DFT results

Formula; Symmetry; System; Method; Remark; Result
La3SSe2; P-3m1, #164; S-site I, 1 in 4; SCAN; doubtful: it includes the strain energy of another functional's geometry; substitutional energy 2.70 eV
CsF2; -; (001) surface slab, about 11 Å thick, with Br for the outermost F; GGA-PBEsol; doubtful: the average over energy may be far from the value at the Fermi level itself, and can even change the other way; density of states within about 0.2 eV of the Fermi energy 1.531 states/eV per atom
TaMoSi2C4; P3m1; Ga substituting for Mo, 1 in 4; GGA-PBEsol; -; substitutional energy 0.58 eV
F5PdPt; C2/c, #15; neutral Cu interstitial, 28-atom cell; r²SCAN; doubtful; "density of states within about 0.4 eV of the Fermi energy 0.263 states/eV per atom; electron spin polarization in an energy window around E_F -35.36 %; total spin magnetic moment of the cell 3 Bohr magnetons; maximum local spin moment 1.441 Bohr magnetons"
Pt3Te8; R-3, #148; (0001) slab, 7.2 Å film; rVV10; doubtful: it includes the strain energy of another functional's geometry; E_surf 0.49 J m-2
LaCrS3; Pnma; -; PBEsol+DMFT; -; "maximum long-time d-shell magnetic moment in the paramagnetic phase 3.118 Bohr magnetons; highest instantaneous on-site magnetic moment of the d electrons 3.330 Bohr magnetons"
BaLa2Mg3; P4/mmm, #123; -; BLYP; -; formation energy per atom -0.12 eV atom⁻¹
Cl6Cs2CuMn; I4/mmm, #139; (1 0 0) slab, 10.8 Å film; r²SCAN; -; "avg. NN distance r_NN 2.527 Å; z_max − z_min of the slab's atomic positions 10.60 Å; minimum distance between any two atoms 2.206 Å"